* KIO4 (I41/a): DFT (r2SCAN) net magnetization 0.0 μB/atom
* LiBSe₂ (I4̄2d): DFT (r2SCAN) net magnetization 0.0 μB/atom
* La2Ge2Si (C2/m): DFT (r2SCAN) net magnetization 0.0 μB/atom
* KCuPO4·H2O (P21/c): r²SCAN+U (remark: the magnetic order is undecided) net magnetization 0.0 μB/atom
* LiBi2Cl7 (P-1): r²SCAN+rVV10 net magnetization 0.0 μB/atom
* Ir₃Si (I4/mcm): DFT (r2SCAN) net magnetization 0.0 μB/atom
* trigonal Ge₂Sb₂Te₅: r²SCAN+rVV10 net magnetization 0.0 μB/atom
* ThPb (Fm3̄m): DFT (r2SCAN) net magnetization 0.0 μB/atom
* Mn₂Se₃ (R3̄): r²SCAN+rVV10 net magnetization 1.6 μB/atom
* CaLa₂S₄ (I4̄2d): hybrid DFT (HSE06) net magnetization 0.0 μB/atom
* Cu₂ZnSnTe₂Se₂ (C2): HSEsol net magnetization 0.0 μB/atom
* Fe2GaSi (Fm-3m): DFT (r2SCAN) (remark: the magnetic order is undecided) net magnetization 0.0 μB/atom
* In2TeS2 (I41md): r²SCAN+rVV10 net magnetization 0.0 μB/atom
* C40 HfSn₂: DFT (r2SCAN) net magnetization 0.0 μB/atom
* MnPd₅Zn₂ (I4/mmm): DFT (r2SCAN) net magnetization 0.0 μB/atom
* In₄AsS₃ (I4/mmm): DFT (r2SCAN) net magnetization 0.0 μB/atom
* GeSeS (P2₁/c): DFT (r2SCAN) net magnetization 0.0 μB/atom
* SiC₄H₈Br₄ (P2₁/m): DFT (r2SCAN) net magnetization 0.0 μB/atom
* ZrMnGe (Pnma): DFT (r2SCAN) net magnetization 0.0 μB/atom
* Ta₂N (P3̄m1): DFT (r2SCAN) net magnetization 0.0 μB/atom
* LuCoGe (Pnma): DFT (r2SCAN) net magnetization 0.0 μB/atom
* P₄O₃S₆ (P2₁/m): r²SCAN+D4 net magnetization 0.0 μB/atom
* CoAsS (Pca2₁): DFT (r2SCAN) net magnetization 0.0 μB/atom
* MgNi₃Si₂ (P6₃/mmc): DFT (PBEsol) net magnetization 0.0 μB/atom
* UTaC2 (R-3m): DFT (r2SCAN) net magnetization 0.0 μB/atom
* Ti4WC4 (I4/m): DFT (r2SCAN) net magnetization 0.0 μB/atom
* Co2AlO4 (Imma): DFT (r2SCAN) net magnetization 0.0 μB/atom
* TlTaS₃ (Pnma): r²SCAN+rVV10 net magnetization 0.0 μB/atom
* Ba₃P₄ (Fdd2): DFT (r2SCAN) net magnetization 0.0 μB/atom
* GaV₂O₅ (P1̄): r²SCAN+U net magnetization 0.0 μB/atom
* ZrMo₃B₂C₂ (Amm2): DFT (r2SCAN) net magnetization 0.0 μB/atom
* ordered Cd₀.₅Zn₀.₅Se (P4̄m2): r²SCAN+rVV10 net magnetization 0.0 μB/atom